Computed values

Crystal, Symmetry, System, Theory, Remark, Result
Cd5SeTe4, I-4, +4.5% shear strain between [110] and [001], LDA, -, hole effective mass (harmonic mean over directions) 0.119 m_e
Ga2AlAsSe3, Cm, -, SCAN+rVV10, -, hole effective mass (harmonic mean over directions) 0.716 m_e
orthorhombic Ca2Al2O5 (dicalcium aluminate), Immm, -, LDA, doubtful, hole effective mass (harmonic mean over directions) 1.502 m_e
tetragonal Al4PBiSb2, I-42m, -, TASK, -, hole effective mass (harmonic mean over directions) 0.232 m_e
tetragonal Mg3S2Se, P-4m2, -, HSE06, doubtful, hole effective mass (harmonic mean over directions) 1.096 m_e
monoclinic C24H16S2, P21/c, at 0.5 GPa, rVV10, -, hole effective mass (harmonic mean over directions) 2.076 m_e
CTe2, Pbcn, +1.6% biaxial strain in the (001) plane, r2SCAN+D3(BJ), -, hole effective mass (harmonic mean over directions) 0.550 m_e; strain energy 0.731 meV atom⁻¹; mean in-plane stress (negative in compression) 0.204 GPa
β-Li3N, P63/mmc, -, LDA, -, hole effective mass (harmonic mean over directions) 1.202 m_e
monoclinic TiZrHf2O8, C2/m, -, TASK, -, hole effective mass (harmonic mean over directions) 2.151 m_e
tetragonal AgEuTeF, P4/nmm, -, r2SCAN, doubtful, hole effective mass (harmonic mean over directions) 3.902 m_e
orthorhombic LuGeNO2, Imma, -, r2SCAN+rVV10, -, hole effective mass (harmonic mean over directions) 0.720 m_e
C3H12AlN, R3m, on the lattice of C3H12GaN, PBEsol, doubtful, hole effective mass (harmonic mean over directions) 3.028 m_e
rhombohedral NaF2H, R-3m, -, r2SCAN, doubtful, hole effective mass (harmonic mean over directions) 4.405 m_e
triclinic MnC18N5H16O4, P-1, +3% uniaxial strain along [001], r2SCAN+rVV10, doubtful, hole effective mass (harmonic mean over directions) 1.426 m_e
tetragonal Ti2La2O5Se2, I4/mmm, -, r2SCAN, -, hole effective mass (harmonic mean over directions) 0.576 m_e; median energy of optical transitions 5.366 eV
orthorhombic Zn2BeSSe2, Imm2, -, LMBJ, -, hole effective mass (harmonic mean over directions) 0.477 m_e